Computed values

Crystal & Symmetry & Case & Theory & Cell volume per atom [Å³ per atom] \\
\hline
B2SbN & P-4m2 & - & DFT (PBE) & 12.1 \\
Y2TaNbO8 & C2 & +2.25% biaxial strain in the (010) plane & MACE-MPA-0 (machine-learned potential) & 13.1 \\